WC gives Nb3TaN4O4 [Cm] (remark: doubtful: it includes the strain energy of another functional's geometry) an energy of mixing from TaNO and NbNO in the C2/m structure of 3.677 meV/atom.